Calculated properties

Compound; System; Theory; Remark; ICOHP_avg(F–La) for introduced F bound to 4 La (the highest of them more than 0.6 Å above that F) [eV]; ICOBI_avg(F–La) for introduced F bound to 4 La (the highest of them more than 0.6 Å above that F)
pristine hexagonal-phase La2O3(0001) slab after HF adsorption at 3.3 per nm²; simulation cell with a 1.20 nm² cross-section parallel to the surface; r2SCAN+rVV10; "a rebuilt layer, which a real surface needn't reach; from a provisional projection"; -2.14; 0.23